Simulation summary

compound & symmetry & case & method & remark & result \\
\hline
2H-WSe2 & P63/mmc & Cl on Se's site next to Mo on W's site, 2H polytype, at the measured lattice, charge +1, atom: Se with 2 W at 2.52 Å, 1 Mo at 2.53 Å and 1 Cl at 3.24 Å, 2.5 Å from the defect & r2SCAN ΔSCF & such values missed their lab check, which had only other elements & Se 3d binding energy shift with respect to the pristine bulk 0.40 eV; initial-state contribution to the Se 3d core-level shift relative to the perfect crystal 0.44 eV; ΔE$_{B}$(Se 3d) due to final-state effects (vs. the pristine host) -0.04 eV \\
2H-moly disulfide & P6$_{3}$/mmc & Cl incorporated on the S sublattice adjacent to Se incorporated on the S sublattice, 2H polytype, at the measured lattice, charge +1, atom: Se with 3 Mo at 2.52 Å and 6 S at 3.18 Å, part of the defect & r2SCAN ΔSCF & such values missed their lab check, which had only other elements & ΔE$_{B}$(Se 3d) relative to Se_S (q = 0) 0.47 eV; Se 3d BE shift due to initial-state effects, relative to the Se-on-S defect at q = 0 0.47 eV; final-state contribution to the Se 3d core-level shift relative to Se on the S site in charge state 0 0.00 eV \\